First-principles data

r2SCAN+rVV10 predicts that RbPbPS4 (P212121) has a field gradient Vzz (Rb) of 3.99 ×10²¹ V/m², a field gradient's asymmetry (Rb) of 0.43, a quadrupole coupling size (Rb) of 12.9 MHz, a highest NQR line (Rb) of 6.64 MHz, a field gradient Vzz (Pb) of 11.0 ×10²¹ V/m² and a field gradient's asymmetry (Pb) of 0.58.
r2SCAN meta-GGA gives Ra3Nb2O2(PO4)4 (P-1) a field gradient Vzz (Nb) of 5.14 ×10²¹ V/m², a field gradient's asymmetry (Nb) of 0.91, a quadrupole coupling size (Nb) of 39.8 MHz and a highest NQR line (Nb) of 6.17 MHz.
r2SCAN meta-GGA predicts that ordered In0.5Ga0.5 (Pmmn) has a field gradient Vzz (In) of -3.58 ×10²¹ V/m², a field gradient's asymmetry (In) of 0.39, a quadrupole coupling size (In) of 66.9 MHz, a highest NQR line (In) of 11.0 MHz, a field gradient Vzz (Ga) of -2.11 ×10²¹ V/m² and a field gradient's asymmetry (Ga) of 0.10.
r2SCAN meta-GGA gives CrAu5 (C2/m) a field gradient Vzz (Cr) of 0.55 ×10²¹ V/m², a field gradient's asymmetry (Cr) of 0.24, a quadrupole coupling size (Cr) of 2.00 MHz and a highest NQR line (Cr) of 1.01 MHz.
r2SCAN meta-GGA predicts that LaPtCu (P63/mmc) has a field gradient Vzz (La) of -2.90 ×10²¹ V/m², a field gradient's asymmetry (La) of 0.00, a quadrupole coupling size (La) of 14.5 MHz, a highest NQR line (La) of 3.10 MHz, a field gradient Vzz (Cu) of 7.00 ×10²¹ V/m² and a field gradient's asymmetry (Cu) of 0.00.
r2SCAN+rVV10 predicts that Fr3K(TeO3)2 (P-3m1) has a field gradient Vzz (K) of -0.76 ×10²¹ V/m², a field gradient's asymmetry (K) of 0.00, a quadrupole coupling size (K) of 1.11 MHz, a highest NQR line (K) of 0.553 MHz, a field gradient Vzz (Te) of -36.9 ×10²¹ V/m² and a field gradient's asymmetry (Te) of 0.00.
r2SCAN meta-GGA predicts that Y2CoRhGa (Imm2) has a field gradient Vzz (Y) of -5.45 ×10²¹ V/m², a field gradient's asymmetry (Y) of 0.90, a field gradient Vzz (Co) of 2.80 ×10²¹ V/m², a field gradient's asymmetry (Co) of 0.54, a quadrupole coupling size (Co) of 28.4 MHz and a highest NQR line (Co) of 5.90 MHz.
r2SCAN meta-GGA gives SrCo4In2Ge4 (I-42m) a field gradient Vzz (Ge) of -18.1 ×10²¹ V/m², a field gradient's asymmetry (Ge) of 0.28, a quadrupole coupling size (Ge) of 86.0 MHz and a highest NQR line (Ge) of 14.2 MHz.
r2SCAN+rVV10 gives ordered Cd0.5Zn0.5Se (I-42d) a field gradient Vzz (Cd) of 2.01 ×10²¹ V/m², a field gradient's asymmetry (Cd) of 0.00, a field gradient Vzz (Zn) of -0.49 ×10²¹ V/m², a field gradient's asymmetry (Zn) of 0.00, a quadrupole coupling size (Zn) of 1.45 MHz and a highest NQR line (Zn) of 0.435 MHz.
r2SCAN+U predicts that Ba2UO4 (Pbam) has a field gradient Vzz (Ba) of -12.2 ×10²¹ V/m², a field gradient's asymmetry (Ba) of 0.12, a quadrupole coupling size (Ba) of 69.4 MHz and a highest NQR line (Ba) of 34.8 MHz.
r2SCAN meta-GGA predicts that Ca4AgAl (P4/mmm) has a field gradient Vzz (Ag) of -1.66 ×10²¹ V/m², a field gradient's asymmetry (Ag) of 0.00, a field gradient Vzz (Al) of -1.25 ×10²¹ V/m², a field gradient's asymmetry (Al) of 0.00, a quadrupole coupling size (Al) of 4.43 MHz and a highest NQR line (Al) of 1.33 MHz.
r2SCAN meta-GGA gives YPt3Al9 (R32) a field gradient Vzz (Y) of 0.67 ×10²¹ V/m² and a field gradient's asymmetry (Y) of 0.00.
r2SCAN+rVV10 predicts that BiSiSe3 (R-3) has a field gradient Vzz (Bi) of 7.36 ×10²¹ V/m², a field gradient's asymmetry (Bi) of 0.00, a quadrupole coupling size (Bi) of 75.1 MHz, a highest NQR line (Bi) of 12.5 MHz, a field gradient Vzz (Si) of -3.15 ×10²¹ V/m² and a field gradient's asymmetry (Si) of 0.00.
r2SCAN meta-GGA gives ZrFeZn (Imma) a field gradient Vzz (Zr) of 2.60 ×10²¹ V/m², a field gradient's asymmetry (Zr) of 0.88, a quadrupole coupling size (Zr) of 11.1 MHz, a highest NQR line (Zr) of 2.98 MHz, a field gradient Vzz (Fe) of -4.43 ×10²¹ V/m² and a field gradient's asymmetry (Fe) of 0.26.
r2SCAN+rVV10 gives AgMn2InTe4 (I-42m) a field gradient Vzz (Ag) of 0.31 ×10²¹ V/m², a field gradient's asymmetry (Ag) of 0.00, a field gradient Vzz (Mn) of 0.70 ×10²¹ V/m², a field gradient's asymmetry (Mn) of 0.00, a quadrupole coupling size (Mn) of 5.56 MHz and a highest NQR line (Mn) of 1.67 MHz.
r2SCAN meta-GGA predicts that ZrTi2Co2 (Cmc21) has a field gradient Vzz (Zr) of 4.78 ×10²¹ V/m², a field gradient's asymmetry (Zr) of 0.43, a quadrupole coupling size (Zr) of 20.3 MHz and a highest NQR line (Zr) of 5.90 MHz.